Computed values

- Ag2 Cs3 Li1 Te3 (space group Cmcm): r2SCAN+rVV10 E_form -0.9 eV/atom
- Mg2 Na1 Sb2 (space group P-3m1), no spin: r²SCAN calculated density 3.63 g/cm³, E_coh 2.38 eV/atom, Fermi-level density of states 0.688 per eV per atom
- Co2 K1 P2 (space group I4/mmm), wavelength: 633, thickness: 10: r²SCAN plasma energy (minimum over polarisation directions) 1.01 eV, reflectance at 633 nm 48 %, localized surface plasmon resonance quality factor −ε1/ε2 at 633 nm 0.00, perceptual lightness L* 74, a* (+ red, − green) -3, colour coordinate b* 17
- SrCeO3 (space group Pnma): r²SCAN off-diagonal fraction κOD/κL at 300 K (BTE, r2SCAN) 21 %, max-to-min anisotropy ratio of the phonon thermal conductivity at 300 K from r²SCAN BTE calculations 1.07, four-phonon scattering fraction for heat-carrying modes at 300 K from the Boltzmann transport equation with r2SCAN 19 %
- I6 K2 Sn1 (space group I4/m): r2SCAN, of the electrons alone, at long wavelengths birefringence Δn 0.242, index of refraction (n) 2.247
- Ge1 Li2 O6 Te1 (space group R3): HSE06 E_form -1.6 eV/atom
- LaRhP (space group P-6m2): anisotropic Eliashberg theory in PBEsol Tc (aniso. Eliashberg) 11.0 K [experiment: LaRhP (I41md): superconducting temperature = 2.5 K]
- O13 S4 Sr1 (space group C2/c): r2SCAN, of the electrons alone, at long wavelengths birefringence Δn 0.051, index of refraction (n) 1.505
- Ca1 I4 Pb1 Sb2 (space group P3m1): r2SCAN+rVV10 E_form -0.9 eV/atom
- half-Heusler CaAuBi: r²SCAN E_form -0.8 eV/atom
- α-PtO2 (space group P-3m1): r²SCAN clamped-ion dielectric permittivity ε(∞) 7.96
- strontium subnitride (Sr2N) (space group R-3m): rev-vdW-DF2 net magnetic moment μ 0.0 Bohr magnetons per atom